{"compound": "trigonal HgBi2(10-10) surface", "space_group": "P-3m1", "system": "7.8 Å film", "method": "rVV10", "remark": "doubtful", "electronic density of states near the Fermi level (within about 0.2 eV) [states/eV per atom]": 0.510}
{"compound": "tetragonal BaAg4Zn4", "space_group": "I4/m", "method": "r²SCAN+SOC", "electronic density of states near the Fermi level (within about 0.2 eV) [states/eV per atom]": 0.359}
{"compound": "monoclinic Ru2Rh3Pt4(1 0 0) surface", "space_group": "C2/m", "system": "21.8 Å film", "method": "PBEsol", "electronic density of states near the Fermi level (within about 0.2 eV) [states/eV per atom]": 1.361}
{"compound": "monoclinic Sr2PdGe2(0 1 0) surface", "space_group": "C2/m", "system": "6.6 Å film", "method": "vdW-DF3-opt2", "electronic density of states near the Fermi level (within about 0.2 eV) [states/eV per atom]": 0.619}
{"compound": "La2IrPd", "space_group": "Fm-3m", "system": "(110) surface, 7.6 Å film", "method": "SOGGA", "remark": "doubtful", "electronic density of states near the Fermi level (within about 0.2 eV) [states/eV per atom]": 0.617}
{"compound": "cubic Mn3Ir(1 1 1) surface", "space_group": "Pm-3m", "system": "8.2 Å film", "method": "LDA", "electronic density of states near the Fermi level (within about 0.2 eV) [states/eV per atom]": 1.345}
{"compound": "tetragonal Nb4GaGe(1 0 1) surface", "space_group": "P4/mcc", "system": "4.0 Å film", "method": "r²SCAN", "electronic density of states near the Fermi level (within about 0.2 eV) [states/eV per atom]": 0.896}
{"compound": "Ag4In5", "system": "(100)-oriented film, about 10 Å thick", "method": "TM", "remark": "doubtful", "electronic density of states near the Fermi level (within about 0.2 eV) [states/eV per atom]": 0.389}
{"compound": "hexagonal Fe3As(10-10) surface", "space_group": "P6_3/mmc", "system": "4.3 Å film", "method": "r²SCAN", "electronic density of states near the Fermi level (within about 0.2 eV) [states/eV per atom]": 0.593, "degree of spin polarisation around E_F [%]": -16.82, "largest atomic spin magnetic moment [μB]": 2.862}
{"compound": "orthorhombic Pt4Sn(0 0 1) surface", "space_group": "Imma", "system": "7.3 Å film", "method": "HSE06", "electronic density of states near the Fermi level (within about 0.2 eV) [states/eV per atom]": 0.726}
{"compound": "hexagonal Ti2Si(10-10) surface", "space_group": "P-62m", "system": "11.8 Å film", "method": "GAM", "electronic density of states near the Fermi level (within about 0.2 eV) [states/eV per atom]": 0.987}
{"compound": "hexagonal Fe3Pt(0001) surface", "space_group": "P6_3/mmc", "system": "10.6 Å film", "method": "PBEsol", "electronic density of states near the Fermi level (within about 0.2 eV) [states/eV per atom]": 1.207, "largest atomic spin magnetic moment [μB]": 2.832}
{"compound": "hexagonal Y3PtGa3Sn2", "space_group": "P-62m", "method": "HSE06", "electronic density of states near the Fermi level (within about 0.2 eV) [states/eV per atom]": 0.369}
{"compound": "tetragonal CoNi4(0 0 1) surface", "space_group": "I4/m", "system": "6.9 Å film", "method": "PBEsol", "electronic density of states near the Fermi level (within about 0.2 eV) [states/eV per atom]": 1.436, "degree of spin polarisation around E_F [%]": -80.60, "largest atomic spin magnetic moment [μB]": 1.947}
{"compound": "monoclinic Ti2VSe6", "space_group": "C2/m", "system": "atomically thin sheet, 1 layer", "method": "rVV10", "electronic density of states near the Fermi level (within about 0.2 eV) [states/eV per atom]": 0.516, "degree of spin polarisation around E_F [%]": 67.17, "largest atomic spin magnetic moment [μB]": 1.131}
{"compound": "tetragonal LaCuZnGa2(1 0 0) surface", "space_group": "I-4m2", "system": "6.4 Å film", "method": "HSE06", "remark": "doubtful", "electronic density of states near the Fermi level (within about 0.2 eV) [states/eV per atom]": 0.500}